Sr2InGe3 (P3m1), (10-12) surface / r2SCAN / γ_surf 0.49 J m⁻²
Bi4As3Se (Pm), (10-2) surface / r2SCAN+rVV10 / γ_surf 0.44 J m⁻²
BiNaTe2 (No. 166), (10-17) surface / r2SCAN+rVV10 / γ_surf 0.40 J m⁻²
ErPt2Si (No. 62), (100) surface / r2SCAN / γ_surf 1.66 J m⁻²
B11 AuTi (No. 129), (110) surface / r2SCAN / γ_surf 1.61 J m⁻²
GaIrLa2 (No. 11), (20-1) surface / r2SCAN+rVV10 / γ_surf 0.94 J m⁻²
AlSiTe (No. 166), (0001) surface / r2SCAN / γ_surf 0.03 J m⁻²
In2Te8Zn5 (No. 119), (100) surface / r2SCAN+rVV10 / γ_surf 0.40 J m⁻²
Br8SnTl6 (No. 148), (11-26) surface / r2SCAN+rVV10 / γ_surf 0.23 J m⁻²
BeO3Zn2 (No. 44), (132) surface / r2SCAN+rVV10 / γ_surf 1.38 J m⁻²
Ba2LaO6Ru (No. 12), (11-1) surface / r2SCAN / γ_surf 0.93 J m⁻²
CoLa4O8 (No. 65), (111) surface / r2SCAN / γ_surf 0.87 J m⁻²
SiY2Zn5 (No. 11), (100) surface / r2SCAN+rVV10 / γ_surf 1.50 J m⁻²
Bi3InTe6 (Cm), (010) surface / r2SCAN+rVV10 / γ_surf 0.52 J m⁻²
PdTbY2 (No. 62), (010) surface / r2SCAN / γ_surf 1.12 J m⁻²
ordered BaZr0.75Ti0.25O3 (No. 229), (211) surface / r2SCAN+rVV10 / γ_surf 1.54 J m⁻²
Ge2Te3 (No. 162), (10-13) surface / r2SCAN+D4 / γ_surf 0.21 J m⁻²
LaPdSb (P63/mmc), (10-13) surface / r2SCAN / γ_surf 0.97 J m⁻²
HfSeTa (No. 129), (001) surface / optB86b-vdW / γ_surf 0.27 J m⁻²
AlSiCN (P3m1), (20-21) surface / r2SCAN (remark: may be polar) / γ_surf 1.52 J m⁻²
MnO6SnTe (No. 150), (11-20) surface / r2SCAN (remark: may be polar) / γ_surf 1.31 J m⁻²
C6CoN6Y (No. 194), (11-20) surface, non-spin-polarized / r2SCAN / γ_surf 0.79 J m⁻²
K4(CO3)2·3H2O (No. 15), (041) surface / r2SCAN / γ_surf 0.33 J m⁻²
Br6GdK3 (No. 5), (001) surface / r2SCAN+rVV10 / γ_surf 0.16 J m⁻²
Ag3Sn2Te4 (No. 15), (010) surface / r2SCAN+rVV10 / γ_surf 0.39 J m⁻²
Cd2Ga2O5 (No. 160), (11-23) surface / r2SCAN / γ_surf 0.60 J m⁻²
Pd4InSb (Pnma), (111) surface / r2SCAN / γ_surf 1.00 J m⁻²
GaN3Ti4 (No. 194), (10-10) surface / r2SCAN / γ_surf 1.97 J m⁻²
ErOSi (No. 166), (01-15) surface / r2SCAN / γ_surf 1.17 J m⁻²
In2LiRh (No. 225), (110) surface / r2SCAN / γ_surf 0.95 J m⁻²
La2SnSe5 (Pbam), (100) surface / r2SCAN+rVV10 / γ_surf 0.54 J m⁻²
BiF4Tl (No. 11), (011) surface / r2SCAN+rVV10 / γ_surf 0.45 J m⁻²